Formula  Case  Theory  Remark  Result
5-layer stack of InSe in AbbA BccB AbbA BccB CaaC stacking  site order: bottom to top, uppercase = anion  optB86b-vdW  not checked against measurements  valence-band maximum (VBM) vs. vacuum above the slab -5.567 eV; CBM energy referenced to the top-surface vacuum level -4.970 eV
AbC AbC-stacked parallel bilayer of PbBr2 with the CdI2 layer structure  site order: bottom to top, uppercase = anion  LDA  not checked against measurements  valence-band maximum (VBM) vs. vacuum above the slab -6.873 eV; CBM energy referenced to the top-surface vacuum level -4.514 eV
bilayer of α-In2Se3-type Al2Se3 (fourfold side down) in AbBcA CaAbC stacking  site order: bottom to top, uppercase = anion  rev-vdW-DF2  not checked against measurements; rough, as the gap is nearly or fully closed  valence-band maximum (VBM) vs. vacuum above the slab -6.632 eV; CBM energy referenced to the top-surface vacuum level -6.549 eV
bilayer of GaSe-type Ga2SSe (S-Ga-Ga-Se from the bottom) on GaSe in AbbA CaaC stacking  stacking sequence read from the bottom up, capital letters denote anions, lattice-matched by strain  optB86b-vdW  not checked against measurements  valence-band maximum (VBM) vs. vacuum above the slab -5.557 eV; CBM energy referenced to the top-surface vacuum level -4.088 eV
2D SiGeSeTe sheet with the SnS prototype structure, Si and Se on the upper face and Ge and Te on the lower face  optimized from a polar starting geometry  r²SCAN+rVV10  not checked against measurements; another form is lower than the polar one  valence band top relative to E_vac above the layer, at k = 0.76 kX on Γ–X -4.827 eV; conduction band minimum relative to the vacuum above (at 0.06 of the way from Y to S) -3.806 eV
a bilayer of MoSSe (Se-Mo-S from the bottom) on MoSSe (S-Mo-Se from the bottom) in AbA BcB stacking  at +2% biaxial strain, sites lettered from the bottom, anions in capitals  rev-vdW-DF2 with spin-orbit coupling  not checked against measurements  Ev(Γ) vs. top-surface vacuum level -5.951 eV; VBM weight on layer 1 from the bottom 44 %; VBM weight on layer 2 from the bottom 56 %; K-valley conduction band edge Ec relative to the vacuum level on the upper side -4.941 eV; CBM weight on layer 1 from the bottom 100 %; CBM weight on layer 2 from the bottom 0.00 %
antiparallel bilayer of H-WTe2 on SnS2 in AbC BaB stacking  stacking sequence read from the bottom up, capital letters denote anions, lattice-matched by strain  r²SCAN+rVV10  not checked against measurements; rough, as the gap is nearly or fully closed  valence-band maximum (VBM) at K vs. vacuum above the slab -4.942 eV; VBM weight on layer 1 from the bottom 0.00 %; VBM weight on layer 2 from the bottom 100 %; conduction band minimum at M relative to the top vacuum level -4.930 eV; CBM weight on layer 1 from the bottom 98 %; CBM weight on layer 2 from the bottom 2 %
α-In2Se3-like monolayer Ga2O3  polar start, lower cation fourfold and upper cation sixfold coordinated, relaxed  PBEsol  not checked against measurements  valence-band maximum (VBM) vs. vacuum above the slab -8.571 eV; CBM energy referenced to the top-surface vacuum level -7.114 eV
GaS monolayer on a polar single-layer CuGaP2Se6 substrate  √3×√3/1×1 supercell, twist angle 30°, polar layer strained to match, its polarization pointing toward GaS, which is on its Cu side  r²SCAN+rVV10  not checked against measurements  E_VBM − E_vac,above at Γ in the folded supercell BZ -5.453 eV; VBM weight on layer 1 from the bottom 100 %; VBM weight on layer 2 from the bottom 0.00 %; conduction band edge Ec at the supercell Γ point with respect to the vacuum above the slab -4.103 eV; CBM weight on layer 1 from the bottom 92 %; CBM weight on layer 2 from the bottom 8 %
α-In2Se3-type GaInSe2Te monolayer, atomic planes Se/Ga/Te/In/Se from bottom to top  reversed form, fourfold metal above, in the cell of the polar form with fourfold metal below  LDA  not checked against measurements  valence-band maximum (VBM) vs. vacuum above the slab -4.717 eV; CBM energy referenced to the top-surface vacuum level -4.579 eV
a bilayer of GaSe-type Ga2SSe (Se-Ga-Ga-S from the bottom) on SnS2 in AbC AbbA stacking  sites lettered from the bottom, anions in capitals, strained to a common lattice  r²SCAN+rVV10  not checked against measurements  VBM relative to the vacuum level above (at 0.24 of the way from Γ to K) -6.297 eV; VBM weight on layer 1 from the bottom 7 %; VBM weight on layer 2 from the bottom 93 %; conduction band minimum at M relative to the top vacuum level -5.348 eV; CBM weight on layer 1 from the bottom 98 %; CBM weight on layer 2 from the bottom 2 %
AbC BcA parallel bilayer, CdI2-type ZnCl2 on PtS2  stacking sequence read from the bottom up, capital letters denote anions, lattice-matched by strain  HSE06 on r²SCAN+rVV10 geometries  not checked against measurements  VBM relative to the vacuum level above (at 0.50 of the way from Γ to K) -6.934 eV; VBM weight on layer 1 from the bottom 99 %; VBM weight on layer 2 from the bottom 1 %; E_CBM − E_vac(top) at 0.46 of the way from Γ to M -4.253 eV; CBM weight on layer 1 from the bottom 99 %; CBM weight on layer 2 from the bottom 1 %